{"compound": "Ge₄Si₅C₃", "space_group": "No. 156", "method": "MVS", "density of states within about 0.4 eV of the Fermi level [states/eV per atom]": 0.125}
{"compound": "CsRbHgF₆", "space_group": "No. 156", "system": "neutral O in an interstitial position (Oᵢ), 27 atoms/cell", "method": "HSE06", "density of states within about 0.4 eV of the Fermi level [states/eV per atom]": 0.234}
{"compound": "RhZn2Ga", "space_group": "P4/mmm", "system": "neutral Ga vacancy, 32-atom cell", "method": "r2SCAN", "density of states within about 0.4 eV of the Fermi level [states/eV per atom]": 0.403}
{"compound": "TiPdNi₄", "space_group": "No. 216", "system": "Au dopant on a Pd site (Au_Pd), 1/4 substitution", "method": "AM05", "density of states within about 0.4 eV of the Fermi level [states/eV per atom]": 1.067}
{"compound": "LaPt4Zn", "space_group": "F-43m", "system": "neutral N interstitial, 24-atom cell", "method": "HISS", "density of states within about 0.4 eV of the Fermi level [states/eV per atom]": 0.313}
{"compound": "ScNiZn₃", "space_group": "No. 221", "system": "neutral Zn self-interstitial (Znᵢ), 30 atoms/cell", "method": "HSE06", "density of states within about 0.4 eV of the Fermi level [states/eV per atom]": 0.329}
{"compound": "L12 TiIr₃", "space_group": "No. 221", "method": "BLYP", "density of states within about 0.4 eV of the Fermi level [states/eV per atom]": 0.744}
{"compound": "Sc₂Au₂Zn₃", "space_group": "No. 12", "system": "neutral Sc on the Zn site (Sc_Zn) (6-fold site), 28 atoms/cell", "method": "r²SCAN+SOC", "density of states within about 0.4 eV of the Fermi level [states/eV per atom]": 0.484}
{"compound": "RuB2", "space_group": "Pmmn", "method": "PBEsol", "density of states within about 0.4 eV of the Fermi level [states/eV per atom]": 0.254}
{"compound": "BaYCo₄P₄", "space_group": "No. 123", "system": "neutral vacancy on the Y sublattice (V_Y), 40 atoms/cell", "method": "r2SCAN", "remark": "doubtful: the cells may be in different spin or electronic states, so their differences needn't come from the stated change", "density of states within about 0.4 eV of the Fermi level [states/eV per atom]": 0.554}
{"compound": "MgZrPdAg", "space_group": "No. 216", "system": "neutral Mg on the Zr site (Mg_Zr), 32 atoms/cell", "method": "r2SCAN", "density of states within about 0.4 eV of the Fermi level [states/eV per atom]": 0.599}
{"compound": "Pt₃Ag₃Te₈", "space_group": "No. 166", "method": "r2SCAN", "density of states within about 0.4 eV of the Fermi level [states/eV per atom]": 0.499}
{"compound": "(0001)-oriented cobalt(III) selenide surface", "space_group": "No. 167", "system": "film 7.7 angstroms in thickness", "method": "LDA", "density of states within about 0.4 eV of the Fermi level [states/eV per atom]": 0.612}
{"compound": "TaTi₂C₂Si", "space_group": "No. 164", "system": "neutral B in an interstitial position (Bᵢ), 48 atoms/cell", "method": "r2SCAN", "density of states within about 0.4 eV of the Fermi level [states/eV per atom]": 0.299}
{"compound": "Sr₂Pt₃GaSi₄", "space_group": "No. 21", "system": "Ge dopant on a Si site (Ge_Si) (site 1 of 3), 1/12 substitution", "method": "PBEsol", "density of states within about 0.4 eV of the Fermi level [states/eV per atom]": 0.373}
{"compound": "Ta4Pt5", "space_group": "I4/mmm", "method": "r2SCAN", "density of states within about 0.4 eV of the Fermi level [states/eV per atom]": 0.843}
{"compound": "C14 Laves phase BaMg₂", "system": "neutral vacancy on the Mg sublattice (V_Mg) (6-fold site), 36 atoms/cell", "method": "HSE06", "density of states within about 0.4 eV of the Fermi level [states/eV per atom]": 0.700}
{"compound": "MgY₂Ag", "space_group": "No. 225", "system": "neutral vacancy on the Ag sublattice (V_Ag), 32 atoms/cell", "method": "HSE06", "density of states within about 0.4 eV of the Fermi level [states/eV per atom]": 0.768}
{"compound": "MgCu₂Zn₁₀", "space_group": "No. 2", "method": "BEEF-vdW", "density of states within about 0.4 eV of the Fermi level [states/eV per atom]": 0.277}
{"compound": "Au₃Al₂", "space_group": "No. 166", "system": "neutral Al on the Au site (Al_Au) (12-fold site), 35 atoms/cell", "method": "PBEsol", "density of states within about 0.4 eV of the Fermi level [states/eV per atom]": 0.336}
{"compound": "copper indium telluride", "space_group": "No. 160", "system": "neutral Cu self-interstitial (Cuᵢ), 28 atoms/cell", "method": "PBEsol", "density of states within about 0.4 eV of the Fermi level [states/eV per atom]": 0.199}
{"compound": "Ta₂NbMoTe₈", "space_group": "No. 44", "system": "P dopant on a Te site (P_Te) (site 4 of 4), 6.25% P doping", "method": "rVV10", "remark": "doubtful: the cells may differ in a second way, such as a distortion that only some of them made, so their differences needn't come from the stated change", "density of states within about 0.4 eV of the Fermi level [states/eV per atom]": 0.644}
{"compound": "Pt₂ZnAu", "space_group": "No. 15", "method": "PBEsol", "density of states within about 0.4 eV of the Fermi level [states/eV per atom]": 0.501, "shear modulus (Hill average) [GPa]": 38.37, "Young's modulus (Hill average) [GPa]": 108.5, "highest zone-centre vibration of the computed cell [cm⁻¹]": 184.1, "energy of mixing from PtZn and PtAu in the Pmmn structure [meV/atom]": -18.93, "Poisson's ratio (Hill average)": 0.414}
{"compound": "Mg₃Ir₃ZnGa₂", "space_group": "No. 189", "system": "Ag dopant on an Ir site (Ag_Ir), 1/9 substitution", "method": "LDA", "density of states within about 0.4 eV of the Fermi level [states/eV per atom]": 0.306}
{"compound": "CaPd₇", "space_group": "No. 225", "system": "neutral vacancy on the Pd sublattice (V_Pd) (next to 2 Ca and 10 Pd), 32 atoms/cell", "method": "BEEF-vdW", "density of states within about 0.4 eV of the Fermi level [states/eV per atom]": 1.225}
{"compound": "TiMoSi₃C₅", "space_group": "No. 156", "system": "Bi dopant on a Ti site (Bi_Ti), 1/4 substitution", "method": "LDA", "density of states within about 0.4 eV of the Fermi level [states/eV per atom]": 0.307}
{"compound": "Pd₃S₈", "space_group": "No. 148", "method": "GAM", "density of states within about 0.4 eV of the Fermi level [states/eV per atom]": 0.482}
{"compound": "MnFeGe", "space_group": "No. 157", "system": "Si dopant on a Ge site (Si_Ge) (next to 6 Fe and 3 Mn), 1/9 substitution", "method": "r2SCAN", "density of states within about 0.4 eV of the Fermi level [states/eV per atom]": 0.540, "spin polarisation near the Fermi level [%]": -62.29, "net spin moment of the cell [μB]": 46.7, "largest spin moment on one atom [μB]": 3.399}
{"compound": "TiNb₂WAl₁₂", "space_group": "No. 35", "system": "neutral C in an interstitial position (Cᵢ), 48 atoms/cell", "method": "PBEsol", "density of states within about 0.4 eV of the Fermi level [states/eV per atom]": 0.240}
{"compound": "Ba₂Pt₃ZnSi₄", "space_group": "No. 21", "system": "Sr dopant on a Ba site (Sr_Ba), 1/6 substitution", "method": "HSE06", "density of states within about 0.4 eV of the Fermi level [states/eV per atom]": 0.357}
{"compound": "CaAg₂", "space_group": "No. 74", "system": "Y dopant on a Ca site (Y_Ca), 1/8 substitution", "method": "HSE06", "density of states within about 0.4 eV of the Fermi level [states/eV per atom]": 0.394}
{"compound": "Nb₂WReSe₈", "space_group": "No. 25", "method": "rVV10", "density of states within about 0.4 eV of the Fermi level [states/eV per atom]": 0.527, "spin polarisation near the Fermi level [%]": 1.53, "largest spin moment on one atom [μB]": 0.133}